{"formula": "HfZrO4", "sg": "Pc", "case": "Al on Zr's site next to La on Zr's site, polar orthorhombic phase, Hf and Zr in alternate (001) planes, charge -1, spin 1/2, about C1 symmetry, nucleus: O with 2 Zr at 2.06 to 2.15 Å and 1 Hf at 2.13 Å, 2.65 Å from the atom with the most spin", "xc": "HSE06", "remark": "this charge is never the stable one", "a_iso(¹⁷O) [MHz]": -5.68, "uniaxial hyperfine constant b of the oxygen-17 nucleus (A∥ = a + 2b) [MHz]": -5.35, "¹⁷O NQCC [MHz]": 1.69, "asymmetry parameter of the electric-field-gradient (EFG) tensor": 0.56, "∫(ρ↑ − ρ↓) dV over the atom's Voronoi cell [electrons]": 0.030, "atomic s spin population ρs (PAW sphere) [electrons]": 0.001}
{"formula": "baddeleyite-type hafnium(IV) oxide", "case": "defect pair of the O self-interstitial and Ti on the Hf site, charge +1, spin 1/2, about C1 symmetry, nucleus: O with 1 O at 1.36 Å, 1 Ti at 2.10 Å and 2 Hf at 2.35 to 2.37 Å, 1.36 Å from the atom with the most spin", "xc": "r²SCAN on HSE06 geometries", "remark": "in a test radical the isotropic part was over 25% off the all-electron value", "a_iso(¹⁷O) [MHz]": -30.4, "uniaxial hyperfine constant b of the oxygen-17 nucleus (A∥ = a + 2b) [MHz]": -37.3}